With ωB97M-V/SMD//B3LYP-D4 with no outer waters, we obtain for Fe(C6H15NO3)(H2O)5³⁺ (aq) (octahedral, sextet, ligand bound by 1 alcohol O, protonated at alcohol O ×2 and amine N; ligand, in any protonation state: triethanolamine) an intrinsic atomic orbital charge on Fe of 1.88 e, an intrinsic atomic orbital charge on the triethanolamine ligand of 0.68 e, a mean intrinsic atomic orbital charge per water ligand of 0.09 e, an intrinsic atomic orbital charge on the most positive H of 0.445 e and a spin population on Fe of 4.28.